* In₂LaO₄I (P4/mmm): HSE06 (remark: without LO-TO splitting) highest phonon wavenumber at q = 0 (without LO–TO splitting) 527 1/cm
* SO₂Cl₂ (Fdd2), at 6 GPa: PET-OMat-S+D3(BJ) (machine-learned potential) lowest zone-center optical phonon frequency (negative if imaginary) -62.74 1/cm
* Cd6MgTe7 (R3m): PET-OMat-S (machine-learned potential) elastic stiffness coefficient c44 10.95 GPa, Hill-averaged Poisson ratio 0.338, isotropic aggregate V_P 3.138 km/s, isotropic aggregate V_S 1.551 km/s, Debye temperature (elastic) 156.9 K
* MgSi (Cmcm): PBEsol ρ(300 K) 16 μΩ·cm
* Ga₂Fe₂YC (P4/mmm), -1.5% biaxial strain in the (001) plane: r2SCAN out-of-plane strain normal to (001) 1.093 %
* NbSi₂ (Cmcm), +2.4% biaxial strain in the (001) plane, other dimensions held: rSCAN electronic density of states near the Fermi level (within about 0.2 eV) 0.396 states/eV per atom
* AlGa₃P₄ (P4̄m2), +1.5% biaxial strain in the (001) plane: BEEF-vdW total energy per atom referenced to zero strain 3.413 meV per atom, mean in-plane stress (negative in compression) 1.845 GPa
* Y3SiC (Pm-3m): PBEsol E_form -0.5 eV per atom
* AgCaGeSi₂ (I4mm): HSE06 theoretical energy gap 0.0 eV
* TiSi₃C₄ (P3m1): LMBJ effective mass of electrons 0.82 m_0
* Au₅Ti (Cmmm): r²SCAN+rVV10 net spin moment 0.2 μ_B/atom
* Y₃MgN (Pm3̄m): HSE06 Hill-averaged Poisson ratio 0.238, isotropic aggregate V_P 5.692 km/s, isotropic aggregate V_S 3.337 km/s, Debye temperature (elastic) 385.9 K
* SnInV₄C₂ (P6̄m2): PBEsol compression modulus 170 GPa
* BeK₄P₂ (R3̄m): r2SCAN ε_s 8
* PbSnSi₂Se₆ (P312): r²SCAN+rVV10 V/N 27 Å^3/atom
* V₂NbN (C2/m): HSE06 electronic density of states near the Fermi level (within about 0.2 eV) 0.361 states/eV per atom, average electron speed at the Fermi level 4.255 10⁵ m/s
* AlAgSiSe₄ (I4̄): HSE06+BSE refractive index at 589 nm including excitonic effects 2.823
* Au₂CaSr (Amm2): LDA V/N 26 Å^3/atom
* Al₃InSb₂P₂ (P3m1), +1.5% uniaxial strain along [1-100], other dimensions held: HSE06 theoretical energy gap 0.7 eV
* AlRu₃Ti₄ (Pmmm): PBEsol lowest zone-center optical phonon frequency (negative if imaginary) 94.77 1/cm, λ_e-ph 0.221, electron MFP at 300 K 8.190 nm
* VW₃N₄ (Pm): HSE06 electronic density of states near the Fermi level (within about 0.2 eV) 0.331 states/eV per atom
* HfGe₃O₈ (C2/m): HSE06+BSE refractive index at 589 nm including excitonic effects 2.041
* CuPdO₂ (R3̄m): HSE06 (remark: doubtful: the run may have ended in a false, metastable or unconverged electronic or spin state) theoretical energy gap 0.0 eV
* MoP₂ (Cmc2₁), -1% biaxial strain in the (100) plane: PET-MAD-S 1.6 (machine-learned potential) total energy per atom referenced to zero strain 3.155 meV per atom, mean in-plane stress (negative in compression) -3.546 GPa